Simulation summary

GGA-PBE gives cubic Al3Ag (space group Pm-3m) a mean density of states in a window of roughly ±0.4 eV centred on E_F of 0.396 states/eV per atom.
r²SCAN gives GeSi3C3Sn (space group P3m1) a mean density of states in a window of roughly ±0.4 eV centred on E_F of 0.110 states/eV per atom.
GGA-PBEsol gives neutral H in an interstitial position (H_i) in trigonal ZrTi2N3 (space group P-3m1) (24-atom simulation cell) a mean density of states in a window of roughly ±0.4 eV centred on E_F of 0.372 states/eV per atom.
r²SCAN predicts that N substituting for O (N_O) in tetragonal Y2BiO2 (space group I4/mmm) (1 in every 10, with -0.75% equibiaxial strain parallel to (001) in the ordered crystal's frame) has a mean density of states in a window of roughly ±0.4 eV centred on E_F of 0.126 states/eV per atom.
WC gives NiO (space group Fm-3m) (remark: not the ground state) a mean density of states in a window of roughly ±0.4 eV centred on E_F of 0.930 states/eV per atom, a spin polarization P close to the Fermi level of -3.80 % and a maximum spin magnetic moment on a single atom of 0.113 μ_B. Experimentally, NiO (Fm-3m) has an ordered moment of 2 μB (rock salt, for Ni).
GGA-PBE gives orthorhombic AuIn2Ag2 (space group Fmm2) a mean density of states in a window of roughly ±0.4 eV centred on E_F of 0.280 states/eV per atom.
GGA-PBEsol gives a neutral Nb vacancy in Nb2CN (space group P-3m1) (36-atom cell) a mean density of states in a window of roughly ±0.4 eV centred on E_F of 0.364 states/eV per atom.
LDA predicts that P substituting for C in TaNbC2 (space group P-6m2) (25% P) has a mean density of states in a window of roughly ±0.4 eV centred on E_F of 0.458 states/eV per atom.
GGA-PBE gives trigonal SnGe4Si (space group P3m1) a mean density of states in a window of roughly ±0.4 eV centred on E_F of 0.066 states/eV per atom.
optB88-vdW predicts that trigonal Ta2W2S7Se (space group P3m1) has a mean density of states in a window of roughly ±0.4 eV centred on E_F of 0.327 states/eV per atom.
GGA-PBE gives a neutral N vacancy defect (Vac_N) (site 1 of 4) in trigonal Ga3N2P (space group P3m1) (36-atom simulation cell) a mean density of states in a window of roughly ±0.4 eV centred on E_F of 0.140 states/eV per atom.
GGA-PBEsol predicts that a neutral Si vacancy defect (Vac_Si) (10-fold site) in orthorhombic Ta5Si3 (pentatantalum trisilicide) (space group Fmmm) (32-atom simulation cell) has a mean density of states in a window of roughly ±0.4 eV centred on E_F of 0.367 states/eV per atom.